| crystal | symmetry | theory | volume [Å^3/atom] |
|---|---|---|---|
| Sr4Sb2O | Pnma | r2SCAN | 32.6 |